We ran PBEsol at r2SCAN's lattice on Zr on La's site next to interstitial H in hexagonal La2O3 (P-3m1) (charge 0, C1 but nearly Cs symmetry, local vibrational mode: the highest of 5) (remark: the structure may be metastable in r2SCAN) and found that its vibrational wavenumber in the harmonic approximation using a cell with 70 sites and a single k point is 1060 cm-1.
When the band of the C-H stretch of CH3 bonded to N (the higher in wavenumber of 2 such; 2 modes per cell) at the reacting site before the step SiMe3* → SiMe2* + Me* (earlier: SiMe3(NMe2) dissociates at its bond to NMe2) on clean (111) surface of iridium (lateral cell size 1.0 nm²) is calculated with PBEsol (remark: such values missed their lab check in r2SCAN+rVV10), the ω_harm (intensity-weighted mean) is 2937 cm-1.
We ran PBEsol at r2SCAN's lattice on the point defect O_As in cubic aluminum arsenide (charge -1, Cs symmetry, local vibrational mode: the 2nd highest of 8) and found that its vibrational wavenumber in the harmonic approximation using a cell with 64 sites and a single k point is 448 cm-1.
When the band of the umbrella of CH3 bonded to N (2 modes per cell) at the reacting site after the step N-H* + Mo(NtBu)2(NMe2)2 → N-Mo(NtBu)2(NMe2)* + HNMe2 on β-Si₃N₄(0001) with NH₂ and NH coverages of 6.0 and 6.0 nm⁻² (lateral cell size 1.5 nm²) is calculated with rev-vdW-DF2 (remark: such values missed their lab check in r2SCAN+rVV10; the product may have lower forms), the ω_harm (intensity-weighted mean) is 1401 cm-1.
When the C_O-Ge_Al associate in corundum (alumina) (charge 0, C1 symmetry, local vibrational mode: the only one) is calculated with r2SCAN (remark: its lab check passed, but had no case like this), the ω_harm is 984 cm-1 and the ω_harm (¹²C → ¹³C at the defect's C) is 951 cm-1.
We ran r2SCAN+rVV10 on the band of the C-H stretch of CH3 bonded to N (the lower in wavenumber of 2 such; 2 modes per cell) at the reacting site before the step NMe2* → MeN=CH2* + H* (earlier: NMe2 is adsorbed alone) on clean (0001) surface of ruthenium (lateral cell size 1.0 nm²) (remark: such values missed their lab check in r2SCAN+rVV10) and found that its ω_harm (intensity-weighted mean) is 2789 cm-1, its anharmonic wavenumber estimated from a Morse potential is 2624 cm-1 and its harmonic frequency with H replaced by D is 2029 cm-1.
We ran r2SCAN+rVV10 on the band of the bend of CH bonded to two C (mixed with the bend of CH bonded to two C and Ru; bend of CH bonded to Al and two C; the 2nd highest in wavenumber of 6 such; one mode per cell) at the reacting site after the step RuCp2 → Ru(C5H5)* + C5H5* on clean (111) surface of aluminum (lateral cell size 1.1 nm²) (remark: such values missed their lab check in r2SCAN+rVV10; the product may have lower forms) and found that its harmonic vibrational wavenumber ν̃ is 1267 cm-1 and its harmonic frequency with H replaced by D is 995 cm-1.
When the band of the Si-O stretch of OH bonded to Hf and Si (mixed with the Si-O stretch of OH bonded to Ga and Si; one mode per cell) at the reacting site after the step Ga-O-H* + HfCl4 → Ga-O-HfCl3* + HCl (earlier: GaMe3 binds at O-H and loses Me as CH4, then H2O replaces the grafted group's Me with OH, releasing CH4 (twice)) on hydroxylated (101) face of α-cristobalite SiO₂ with 4.9 OH nm⁻² present as single silanols (lateral cell size 1.6 nm²) is calculated with r2SCAN+rVV10 (remark: such values missed their lab check in r2SCAN+rVV10; the product may have lower forms), the harmonic vibrational wavenumber ν̃ is 840 cm-1.
We ran HSE06 at r2SCAN's lattice on the Al_Y-Va_O associate in bixbyite yttrium oxide (charge +2, C1 symmetry, local vibrational mode: the highest of 3) (remark: its lab check passed, but had no case like this; the structure may be metastable in r2SCAN) and found that its ω_harm is 669 cm-1.
We ran r2SCAN+rVV10 on the band of the Si-H stretch of SiH bonded to three Si (4 modes per cell) at the reacting site after the step Si-H* + Ru(EtCp)(dmpd) → Si-Ru(EtCp)* + Hdmpd (dmpd = 2,4-dimethylpentadienyl) on Si(100)-(2×1), with one H on each dimer atom (1.2 nm² cell) (remark: the product may have lower forms) and found that its ω_harm (intensity-weighted mean) is 2131 cm-1, its anharmonic wavenumber estimated from a Morse potential is 2050 cm-1 and its harmonic frequency with H replaced by D is 1533 cm-1.
We ran PBEsol on the band of the bend of OH bonded to Hf (one mode per cell) at the reacting site before the step O-H* + HfCl4 → O-HfCl3* + HCl on amorphous HfO₂ surface model (OH coverage = 6.7 nm⁻²) (lateral cell size 1.2 nm²) (remark: such values missed their lab check in r2SCAN+rVV10; one small patch, and a learned potential made the glass) and found that its harmonic vibrational wavenumber ν̃ is 833 cm-1.
When the band of the C-H stretch of CH3 bonded to N (the lower in wavenumber of 2 such; 2 modes per cell) at the reacting site before the step NMe2* + H* → HNMe2 (earlier: HNMe2 dissociates at a bond to H) on bare Mo(110) (1.1 nm² cell) is calculated with PBEsol (remark: such values missed their lab check in r2SCAN+rVV10), the ω_harm (intensity-weighted mean) is 2753 cm-1.
We ran rev-vdW-DF2 on the band of the O-H stretch of hydrogen-bonded OH bonded to Ga and In (one mode per cell) at the reacting site before the step O-H* + AlMe3 → O-AlMe2* + CH4 on amorphous InGaZnO4 with 6.9 OH per nm² (1.2 nm² cell) (remark: such values missed their lab check in r2SCAN+rVV10; one small patch, and a learned potential made the glass) and found that its harmonic vibrational wavenumber ν̃ is 3225 cm-1.
We ran r2SCAN on the As_Si-Cᵢ associate in 4H-silicon carbide (P6₃mc) (4H polytype, charge 0, Cs symmetry, local vibrational mode: the 2nd highest of 2, mostly of atoms other than the defect's C, in a phonon gap) (remark: its lab check passed, but had no case like this) and found that its ω_harm is 717 cm-1.
We ran r2SCAN on Cu on Zn's site next to Si on Zn's site in wurtzite ZnO (P63mc) (charge +2, C1 symmetry, local vibrational mode: the 4th highest of 4, mostly of atoms other than the defect's Si) (remark: its lab check passed, but had no case like this) and found that its ω_harm is 771 cm-1 and its harmonic LVM frequency ω with ³⁰Si instead of ²⁸Si as the defect Si atom is 771 cm-1.
When the N_Ge-Sn_Ge associate in diamond-cubic germanium (at the measured lattice, charge 0, C3v symmetry, local vibrational mode: the highest of 2) is calculated with HSE06, the vibrational wavenumber in the harmonic approximation using a cell with 64 sites and a single k point is 432 cm-1.
When the B_Si-P_Si associate in HfSiO₄ (hafnium silicate) (I4₁/amd) (charge 0, Cs symmetry, local vibrational mode: the 3rd highest of 6, in a phonon gap) is calculated with RPBE at r2SCAN's lattice (remark: its lab check passed, but had no case like this), the ω_harm is 829 cm-1.
When N on O's site next to interstitial H in alpha-quartz GeO2 (P3121) (charge 0, C1 symmetry, local vibrational mode: the 3rd highest of 3, a bend or wag of H across its bond to N, in a phonon gap) is calculated with RPBE at r2SCAN's lattice (remark: its lab check passed, but had no case like this), the ω_harm is 698 cm-1.
When the Be_Ga-Hᵢ associate in CuAu-I ordered GaInAs₂ (In and Ga in alternate (001) planes (the real alloy is mostly random), charge 0, Cs symmetry, local vibrational mode: the highest of 6, mainly a stretch of As-H) is calculated with RPBE at r2SCAN's lattice (remark: the cell may be too small), the vibrational wavenumber in the harmonic approximation using a cell with 64 sites and a single k point is 1924 cm-1.
We ran HSE06 at r2SCAN's lattice on Sr on La's site next to interstitial H in rhombohedral LaAlO3 (R-3c) (charge 0, C1 symmetry, local vibrational mode: the 3rd highest of 3, a bend or wag of H across its bond to O) and found that its ω_harm is 1022 cm-1.
We ran PBEsol on the band of the bend of NH bonded to three Al (the lower in wavenumber of 2 such; 3 modes per cell) at the reacting site before the step O-H* + MoO2Cl2 → O-MoO2Cl* + HCl on AlN(10-10) fully covered with Al–OH and N–H groups (one adsorbate per top-layer Al or N) (lateral cell size 0.9 nm²) and found that its ω_harm (intensity-weighted mean) is 932 cm-1.
When the point defect Cᵢ in C (carbon) (Fd-3m) (charge +1, D2 but nearly D2d symmetry, local vibrational mode: the 2nd highest of 2) is calculated with RPBE at r2SCAN's lattice, the ω_harm is 1517 cm-1.
We ran r2SCAN on the O_P-O_P associate in zincblende gallium phosphide (charge +2, C2v symmetry, local vibrational mode: the 4th highest of 6 found about its light atoms, shared by the defect's O and O) (remark: may lie within the host's longitudinal optical band) and found that its ω_harm is 405 cm-1.
We ran HSE06 at r2SCAN's lattice on the Cu_Ga-N_As associate in zincblende gallium arsenide (F-43m) (charge -2, C3v symmetry, local vibrational mode: the 2nd highest of 2) and found that its vibrational wavenumber in the harmonic approximation using a cell with 64 sites and a single k point is 402 cm-1.